DFT results

[rev-vdW-DF2] Si2H6* decomposition to SiH3SiH2* + H* over Co/Si-terminated CoSi(100) with 13.7 atoms/nm² of predeposited silicon, A = 1.17 nm²: Si-H bond length in the transition state (breaking bond) = 1.72 Å, abs(ν_imag) at the TS, rigid slab = 390 1/cm, net Bader charge of the adsorbate at the transition state = -0.26 e, ZPE correction to Ea,fwd = -0.08 eV
[rev-vdW-DF2] dissociation of adsorbed SiH3CH3 into adsorbed SiH2CH3 and adsorbed H on the Si-terminated (011) surface of IrSi (b < a < c setting) precovered with 7.6 Si per nm², A = 1.57 nm²: Si-H bond length in the transition state (breaking bond) = 1.68 Å, abs(ν_imag) at the TS, rigid slab = 179 1/cm, net Bader charge of the adsorbate at the transition state = -0.18 e, ZPE correction to Ea,fwd = -0.05 eV